At the v2-sregTM level, In$_{4}$NAs$_{3}$ (space group Amm2) shows an electronic density of states near the Fermi level (within about 0.2 eV) of 0.145 states/eV per atom.
At the PET-OMAD-S (machine-learned potential) level, Sn$_{3}$Ge$_{2}$ (space group R3m) shows an elastic stiffness constant C$_{44}$ of 18.43 GPa, a Poisson's ratio (Voigt–Reuss–Hill average) of 0.297, a hardness (Vickers, empirical estimate) of 3.243 GPa, an isotropic aggregate V$_{P}$ of 3.649 km/s, a transverse sound velocity v$_{t}$ of the polycrystalline aggregate of 1.959 km/s and an elastic Debye temperature θ$_{D}$ of 210.2 K.